First-principles data

B2Al4P5As (space group P3m1) (+1.5% (0001) biaxial strain) was studied in AM05, where its energy relative to the unstrained cell equals 4.521 meV/atom and its mean in-plane stress, positive in tension equals 2.665 GPa.
Within SevenNet-0 (machine-learned potential), CuGeF6 (space group P-1) (-0.5% (001) biaxial strain) is found to have an energy relative to the unstrained cell of 0.069 meV/atom and a mean in-plane stress, positive in tension of -0.175 GPa.
Within PET-OMat-S (machine-learned potential), Zn2Cd3Te5 (space group R3m) (+1.5% uniaxial deformation along [11-20]) is found to have an energy relative to the unstrained cell of 0.962 meV/atom and a uniaxial stress, positive in tension of 0.615 GPa.
HgBaSe2 (space group Amm2) (+1% uniaxial deformation along [100]) was studied in r2SCAN meta-GGA, where its energy relative to the unstrained cell equals 0.500 meV/atom and its uniaxial stress, positive in tension equals 0.504 GPa.
Within MEAM (force field), Cu5Pd3 (space group Cmmm) (+1.6% uniaxial deformation along [001]) is found to have an energy relative to the unstrained cell of 0.706 meV/atom and a uniaxial stress, positive in tension of 1.163 GPa.
Within DFT (PBEsol), GeSe2O6 (space group P21/c) (+1% (100) biaxial strain, out-of-plane dimension fixed) is found to have an energy relative to the unstrained cell of 0.683 meV/atom and a mean in-plane stress, positive in tension of 0.769 GPa.
CoIrTiGe (space group I-4m2) (+2% uniaxial deformation along [001]) was studied in r2SCAN meta-GGA, where its energy relative to the unstrained cell equals 4.136 meV/atom and its uniaxial stress, positive in tension equals 5.036 GPa.
MoSi2-type AlAu2 (space group I4/mmm) (+2% (110) biaxial strain) was studied in r2SCAN meta-GGA (remark: doubtful), where its energy relative to the unstrained cell equals 6.681 meV/atom.
Hg3Cd3Se5Te (space group P3m1) (-0.5% (10-10) biaxial strain) was studied in DFT-LDA, where its energy relative to the unstrained cell equals 0.258 meV/atom and its mean in-plane stress, positive in tension equals -0.311 GPa.
Within DFT-LDA, AlBN2 (space group Cm) (+1% (010) biaxial strain) is found to have an energy relative to the unstrained cell of 2.512 meV/atom and a mean in-plane stress, positive in tension of 4.723 GPa.
RbCaSbI6 (space group P312) (+1.5% biaxial strain in the (0001) plane) was studied in r²SCAN+D4, where its energy relative to the unstrained cell equals 1.392 meV/atom and its mean in-plane stress, positive in tension equals 0.324 GPa.
Within PET-OMat-S (machine-learned potential), rock-salt HfN (space group Fm-3m) (+2% biaxial strain in the (111) plane, other dimensions held) is found to have an energy relative to the unstrained cell of 16.17 meV/atom and a mean in-plane stress, positive in tension of 10.61 GPa.
Within rev-vdW-DF2, Sn2PtS4Se2 (space group C2/m) (-1% biaxial strain in the (100) plane) is found to have an energy relative to the unstrained cell of 0.999 meV/atom and a mean in-plane stress, positive in tension of -0.703 GPa.
GaAuHf (space group F-43m) (+2% (001) biaxial strain) was studied in TM, where its energy relative to the unstrained cell equals 7.521 meV/atom and its mean in-plane stress, positive in tension equals 3.334 GPa.
GaAuTi (space group F-43m) (-1.2% (001) biaxial strain) was studied in MACE-MPA-0 (machine-learned potential), where its energy relative to the unstrained cell equals 1.058 meV/atom and its mean in-plane stress, positive in tension equals -0.716 GPa.
Within DFT (PBEsol), CdHgC4N4S4 (space group I-4) (-3% uniaxial deformation along [100]) is found to have an energy relative to the unstrained cell of 0.907 meV/atom and a uniaxial stress, positive in tension of -0.411 GPa.
Within Stillinger-Weber (force field), Zn3CdSe3Te (space group P3m1) (ε = +1.5% along [11-20], all other strain components zero) is found to have an energy relative to the unstrained cell of 2.031 meV/atom and a uniaxial stress, positive in tension of 1.682 GPa.
Mn2FeAl3 (space group P4/mmm) (+4.5% shear strain between [001] and [110]) was studied in SevenNet-0 (machine-learned potential), where its energy relative to the unstrained cell equals 8.152 meV/atom and its shear stress equals 4.709 GPa.
Within MACE-MPA-0 (machine-learned potential), wurtzite ZnTe (+2% (11-20) biaxial strain) is found to have an energy relative to the unstrained cell of 6.136 meV/atom and a mean in-plane stress, positive in tension of 1.626 GPa.
Within PET-OMat-S (machine-learned potential), SrPb2Bi (space group P4/mmm) (-1.6% biaxial strain in the (110) plane) is found to have an energy relative to the unstrained cell of 2.799 meV/atom and a mean in-plane stress, positive in tension of -0.863 GPa.
Within r2SCAN meta-GGA, SnSiGe2 (space group P-4m2) (-2.25% (001) biaxial strain) is found to have an energy relative to the unstrained cell of 10.49 meV/atom and a mean in-plane stress, positive in tension of -3.011 GPa.
Si2GeSn (space group Fmm2) (+1% uniaxial strain along [001]) was studied in GFN1-xTB (tight binding), where its energy relative to the unstrained cell equals 0.411 meV/atom and its uniaxial stress, positive in tension equals 0.522 GPa.
Within DFT (PBEsol), Tl2MgSiTe4 (space group I-42m) (ε = +3% along [100], all other strain components zero) is found to have an energy relative to the unstrained cell of 2.971 meV/atom and a uniaxial stress, positive in tension of 1.007 GPa.
SnGeO4 (space group Cmmm) (+1.5% (001) biaxial strain) was studied in r2SCAN meta-GGA, where its energy relative to the unstrained cell equals 4.998 meV/atom and its mean in-plane stress, positive in tension equals 5.252 GPa.
Within r2SCAN meta-GGA, Cd3MgTe4 (space group Pmm2) (under +2.4% shear between [001] and [010]) is found to have an energy relative to the unstrained cell of 1.223 meV/atom and a shear stress of 0.468 GPa.
Within r²SCAN+D4, Sr2SiF8 (space group C2/m) (ε = +3% along [001], all other strain components zero) is found to have an energy relative to the unstrained cell of 5.363 meV/atom and a uniaxial stress, positive in tension of 3.901 GPa.
AlGaScN3 (space group P3m1) (+1% uniaxial deformation along [1-100]) was studied in DFT (PBEsol), where its energy relative to the unstrained cell equals 1.063 meV/atom and its uniaxial stress, positive in tension equals 3.618 GPa.
Within r²SCAN+rVV10, GaInBP3 (space group P63mc) (-2% (0001) biaxial strain) is found to have an energy relative to the unstrained cell of 9.220 meV/atom and a mean in-plane stress, positive in tension of -4.066 GPa.
Ga9NAs8 (space group P31m) (+2.4% (10-10) biaxial strain) was studied in r2SCAN meta-GGA, where its energy relative to the unstrained cell equals 12.29 meV/atom and its mean in-plane stress, positive in tension equals 3.806 GPa.
AlCuMg2Se4 (space group I-42m) (+3% (100) biaxial strain, out-of-plane dimension fixed) was studied in r²SCAN+D4+SOC, where its energy relative to the unstrained cell equals 16.20 meV/atom and its mean in-plane stress, positive in tension equals 3.438 GPa.
Al2GaAs3 (space group P3m1) (+1% (10-10) biaxial strain) was studied in PET-MAD-S 1.6 (machine-learned potential), where its energy relative to the unstrained cell equals 2.090 meV/atom and its mean in-plane stress, positive in tension equals 1.399 GPa.
Within mBEEF, Na2RbH3 (space group Immm) (ε = +1.5% along [001], all other strain components zero) is found to have an energy relative to the unstrained cell of 0.209 meV/atom and a uniaxial stress, positive in tension of 0.182 GPa.